Simulation summary

low-density amorphous InGaZnO$_4$ (4.75 g/cm³), O atom (bonded to 2 Ga and 1 Zn; 3.56 Å from the defect) at interstitial H (charge -1; as a hydroxyl; nearest metals Ga at 2.4 Å, Zn at 2.7 Å, In at 2.7 Å, In at 2.9 Å and Ga at 2.9 Å)
functional: DFT (r2SCAN)
remark: not checked against measurements; a learned potential made the glass; it may ionize in a larger cell; metals trap two of the electrons, and in HSE06 such forms are almost never as stable as charge +1; without the cell's charged background, about 0.2 eV higher per unit of positive charge; with the core hole its sign may differ
initial-state O 1s binding energy relative to the average for oxygen in the defect-free film: 0.32 eV
ΔE$_B$(O 1s, initial state) with respect to the same site in the defect-free cell: -0.17 eV